DFT results

Task: estimate the r2SCAN result for cubic ordered NiGa0.5Al0.5(331) (Fm-3m) (spin-paired calculation).
Answer: WF 4.66 eV

Q: What does r2SCAN give for orthorhombic AlMnTi2(101) (Pmma) (spin-paired calculation)?
A: The WF is 3.85 eV.

Task: estimate the r2SCAN result for the (112) surface of ZrZnGe (Pnma).
Answer: WF 4.24 eV

Q: What does r2SCAN give for cubic antiperovskite AlLa3N(210)?
A: The WF is 2.62 eV.

Task: estimate the r2SCAN result for orthorhombic AuPtCo2Ta3(100) (Cmmm).
Answer: WF 4.78 eV

Q: What does r2SCAN give for orthorhombic Hf6N(011) (Pmma)?
A: The WF is 3.87 eV.

Task: estimate the r2SCAN result for the (011) surface of TiBeSi (Pnma).
Answer: WF 4.71 eV

Q: What does r2SCAN give for tetragonal Al3WSc2(111) (P4/mmm)?
A: The WF is 3.98 eV.